DFT results

calcite-type GaBO<sub>3</sub>, neutral B-on-Ga antisite, 40-atom cell, from the pure elements by LDA (remark: doubtful: it includes the strain energy of another functional's geometry) -> formation enthalpy 2.18 eV
zinc-blende AlP in F-43m, neutral Al vacancy, 54-atom cell, P-rich by LDA (remark: doubtful: it includes the strain energy of another functional's geometry) -> formation enthalpy 3.93 eV
Li<sub>3</sub>Au in No. 225, neutral Li-on-Au antisite, 32-atom cell, Au-rich by PBE (remark: doubtful: it includes the strain energy of another functional's geometry) -> formation enthalpy 2.40 eV
TiNiSi<sub>4</sub> in No. 166, neutral Ni-on-Si antisite (10-fold site), 24-atom cell, from the pure elements by PBE -> formation enthalpy -0.34 eV
LaB<sub>6</sub> in No. 221, neutral La self-interstitial, 28-atom cell, B-rich by r2SCAN -> formation enthalpy 15.88 eV
TaMo<sub>3</sub>Se<sub>8</sub>, neutral Se monovacancy (site 2 of 4) in a sheet, 36-atom cell, from the pure elements by PET-MAD-S 1.6 (machine-learned potential) -> formation enthalpy 2.98 eV
CoNiSi<sub>4</sub> in No. 2, neutral Si self-interstitial, 36-atom cell, from the pure elements by PBEsol -> formation enthalpy 3.77 eV
InAl5As6 in P1, neutral As vacancy (site 2 of 6), 24-atom cell, from the pure elements by r2SCAN -> formation enthalpy 3.08 eV
GaAl2Sb3 in P3m1, neutral Sb vacancy (next to 4 Al), 24-atom cell, from the pure elements by PET-OMat-S (machine-learned potential) -> formation enthalpy 3.14 eV
CsLuS<sub>2</sub> in No. 194, neutral S monovacancy, 32-atom cell, from the pure elements by PBEsol -> formation enthalpy 4.74 eV
beta-CsCl, neutral Cs monovacancy, 32-atom cell, Cs-rich by PET-OMat-S (machine-learned potential) -> formation enthalpy 2.97 eV
GaAlPSb in No. 160, neutral Al monovacancy, under -2.25% of biaxial strain in the (0001) plane (on the ordered crystal's own axes), 28-atom cell, from the pure elements by PBEsol -> formation enthalpy 0.85 eV
InAlAsSb in No. 160, neutral In-on-Al antisite, 28-atom cell, from the pure elements by PET-MAD-S 1.6 (machine-learned potential) -> formation enthalpy 0.06 eV
wurtzite CuH, neutral H self-interstitial, 48-atom cell, Cu-rich by vdW-DF2 (remark: doubtful: it includes the strain energy of another functional's geometry) -> formation enthalpy 2.39 eV
β-NaS in P63/mmc, neutral S vacancy, 32-atom cell, S-rich by PET-OMAD-S (machine-learned potential) -> formation enthalpy 0.77 eV
Ga<sub>2</sub>AlAs<sub>2</sub>Sb in No. 156, neutral Al self-interstitial, 24-atom cell, from the pure elements by PBEsol+D3(BJ) (remark: doubtful: it includes the strain energy of another functional's geometry) -> formation enthalpy 1.53 eV
ScGaAl<sub>2</sub>O<sub>6</sub> in No. 146, neutral Ga-on-Sc antisite, 40-atom cell, from the pure elements by PET-OMat-S (machine-learned potential) -> formation enthalpy 4.13 eV
zinc-blende BP in F-43m, neutral B-on-P antisite, 54-atom cell, P-rich by PET-OMat-S (machine-learned potential) -> formation enthalpy 3.75 eV
Sn<sub>4</sub>S<sub>7</sub>Se in No. 6, neutral S monovacancy (site 6 of 7), 24-atom cell, from the pure elements by PET-OMat-S+D3(BJ) (machine-learned potential) -> formation enthalpy 1.85 eV
HfTiO<sub>4</sub> in No. 18, neutral O monovacancy (next to 2 Hf and 1 Ti), 24-atom cell, from the pure elements by PBEsol -> formation enthalpy 6.21 eV
Ga<sub>2</sub>AsSb in No. 156, neutral Ga self-interstitial, 36-atom cell, from the pure elements by PBEsol -> formation enthalpy 1.33 eV
Zr<sub>4</sub>CN<sub>3</sub> in No. 12, neutral N self-interstitial, 32-atom cell, from the pure elements by r2SCAN -> formation enthalpy 2.05 eV
Ni<sub>6</sub>TlAlN<sub>2</sub> in No. 123, neutral Al monovacancy, 40-atom cell, from the pure elements by r2SCAN (remark: doubtful: it includes the strain energy of another functional's geometry) -> formation enthalpy 1.95 eV
rock-salt ZnO, neutral Zn monovacancy, 32-atom cell, O-rich by MACE-MPA-0 (machine-learned potential) -> formation enthalpy -0.01 eV
Ge3Si3N8 in Imm2, neutral Si-on-Ge antisite (4-fold site), 28-atom cell, from the pure elements by r2SCAN (remark: doubtful: it includes the strain energy of another functional's geometry) -> formation enthalpy -1.88 eV
ZrMoS<sub>4</sub> in No. 51, neutral S monovacancy (next to 1 Mo and 2 Zr), 24-atom cell, from the pure elements by PBE+D3(BJ) -> formation enthalpy 2.40 eV
Pt<sub>8</sub>Ge<sub>3</sub>Si<sub>5</sub> in No. 8, neutral Pt-on-Ge antisite (site 2 of 3), 32-atom cell, from the pure elements by PBEsol -> formation enthalpy 0.75 eV
NaLaBiI in P4/mmm, neutral I vacancy, 32-atom cell, from the pure elements by MACE-MPA-0+D3(BJ) (machine-learned potential) -> formation enthalpy 3.67 eV
InGaN<sub>2</sub> in No. 160, neutral In monovacancy, 28-atom cell, from the pure elements by PBE -> formation enthalpy 5.63 eV
CdZn<sub>3</sub>S<sub>3</sub>Se in No. 156, neutral Se-on-S antisite (next to 3 Cd and 1 Zn), under +3% of biaxial strain in the (0001) plane (on the ordered crystal's own axes), 32-atom cell, from the pure elements by PET-MAD-S 1.6 (machine-learned potential) -> formation enthalpy 0.33 eV
WSSe in No. 187, neutral W monovacancy (next to 6 Se), 24-atom cell, from the pure elements by LDA (remark: doubtful: it includes the strain energy of another functional's geometry) -> formation enthalpy 4.96 eV
Zr<sub>5</sub>C<sub>2</sub>N<sub>3</sub> in No. 166, neutral C-on-N antisite (site 2 of 2), 40-atom cell, from the pure elements by PBE -> formation enthalpy 1.39 eV